Calculated properties

Ba₂CaBi₂ (Cmc2₁, #36), hydrogen in an interstitial position
functional: DD-RSH-CAM
transition level above valence band (+1/-1): 0.57 eV
transition level below conduction band (+1/-1): 0.90 eV

Cs₂PtH₆ (Fm-3m, #225), (110)-oriented surface, terminated by 2 H, with Cs₂PtH₂ beneath, from the bulk band edges
functional: hybrid DFT (HSE06)
ionization energy: 6.15 eV

MgGa2F6 (C2/c), (11-1) surface, ending in F (out of MgF) over Mg (out of MgF) and 3 F, from the bulk band edges
functional: DFT (r2SCAN)
ionization energy: 8.21 eV

Fe₇Co (Immm, #71), (011)-oriented surface, terminated by half a layer of Fe, with Fe, Fe, Fe and Co beneath
functional: DFT (r2SCAN)
outer atoms move out from slab middle (Fe): -0.18 Å

low quartz (silicon(IV) oxide), oxygen vacancy defect next to an aluminum atom occupying a silicon lattice site
functional: hybrid DFT (HSE06)
binding energy (positive if they attract) (Al_Si(-1) + v_O(+2) → Al_Si–v_O(+1)): 2.96 eV
binding energy (positive if they attract) (Al_Si(-1) + v_O(0) → Al_Si–v_O(-1)): 0.09 eV

Mo5As4 (I4/m), (310) surface, ending in As over Mo, As and Mo
functional: DFT (r2SCAN)
surface energy: 1.36 J/m²

Mn₃Co₄Al (I4/mmm, #139), (114)-oriented surface, Mn₃Co₄Al-terminated, with Mn₃Co₄Al beneath
functional: DFT (r2SCAN)
tensile surface stress averaged over directions: -1.0 N/m

barium indium oxide (Ba₂In₂O₅) (Ima2, #46), fluorine atom occupying an oxygen lattice site, site 8c at 0.01 0.75 0.25, in the growth that favours it most
functional: r²SCAN with HSE06 band edges
remark: further charges may be stable
formation energy with Fermi level at valence band top (charge +1): -1.25 eV
formation energy with Fermi level at valence band top (charge 0): 0.92 eV

ordered Hf₀.₅Zr₀.₅O₂ (P2₁/c, #14), (010)-oriented surface, terminated by 2 O, with HfZr beneath
functional: DFT (r2SCAN)
computed gap at face: 4.28 eV

yttrium triiodide (YI₃) (R-3, #148)
functional: r²SCAN+rVV10
layer electron affinity: 3.49 eV
layer thickness between outermost nuclei: 3.51 Å
layer strain when freed: 0.5 %
layer spacing in the crystal: 6.94 Å
shortest contact between layers: 4.23 Å

wurtzite BeO (P63mc), vacancy of O next to a vacancy of O
functional: hybrid DFT (HSE06)
remark: v_O–v_O(-4) may not be converged
binding energy (positive if they attract) (v_O(-2) + v_O(-2) → v_O–v_O(-4)): 0.66 eV

TlBe₂(BO₃)F₂ (R32, #155), (10-14)-oriented surface, O-terminated, with Be beneath
functional: DFT (r2SCAN)
surface energy: 0.50 J/m²

indium gallium zinc oxide (InGaZnO₄) (P2/m, #10), oxygen vacancy defect next to a silicon atom occupying a gallium lattice site, an ordered alloy
functional: DFT (r2SCAN)
binding energy (positive if they attract) (Si_Ga(+1) + v_O(+2) → Si_Ga–v_O(+3)): -0.24 eV
binding energy (positive if they attract) (Si_Ga(+1) + v_O(0) → Si_Ga–v_O(+1)): 0.34 eV

LaYV₂O₈ (I-4m2, #119), (101)-oriented surface, Y-terminated, with 2 O beneath, from the bulk band edges
functional: DFT (r2SCAN)
ionization energy: 6.27 eV

Cr₃PdN (P-4m2, #115), dilute-limit Al incorporation
functional: DFT (r2SCAN)
remark: it replaces Cr
heat of solution at saturation: 1.07 eV
change of volume: -0.4 Å³ per solute atom

YScSe₃ (C2/m, #12), selenium vacancy defect, site 4i at 0.25 0 0.74
functional: hybrid DFT (HSE06)
remark: further charges may be stable
transition level above valence band (+2/+1): 1.39 eV
transition level below conduction band (+2/+1): 0.05 eV
transition level above valence band (+1/0): 1.43 eV
transition level below conduction band (+1/0): 0.01 eV